DFT results

1. SiB₆ (silicon hexaboride) (space group #221): r²SCAN+D4 E_f 0.50 eV/atom; vs experiment: SiB6 (phase not stated): formation enthalpy -117 kJ/mol
2. Heusler Ru2HfSn (space group Fm-3m): SCAN E_f -0.72 eV/atom